First-principles data

With HSE06 ΔSCF on r2SCAN+rVV10 geometries, we obtain for a C atom (in C6H15HfO3; bonded to H, O and 2 C; one of 2 alike) of the adsorbed product of the step O-Hf(OiPr)3* + H2O → O-Hf(OH)(OiPr)2* + iPrOH (earlier: Hf(OiPr)4 monomer binds at O-H and loses OiPr as iPrOH) on α-cristobalite SiO2(101) slab with single (Q3) silanols at a coverage of 4.9 nm⁻² (adsorption density 0.61 nm⁻²) (remark: not checked against measurements; the product may have lower forms) a core-level C 1s binding-energy shift (relative to C bonded to H, O and 2 C in gaseous Hf(OiPr)4) of 0.22 eV.